r2SCAN+U run on orthorhombic potassium chromium fluoride KCrF3 [Fmmm] finished: E_form = -2.8 eV per atom
DFT-PBE run on fluorite-type CuAl2 finished: computed E_g = 0.0 eV [lab value: CuAl2 (CuAl2 type, I4/mcm): band gap = 0 eV (a metal, no gap)]